Computed values

FePd2Te6 [C2/m] by r2SCAN+rVV10 -> formation energy from the elements -0.24 eV atom⁻¹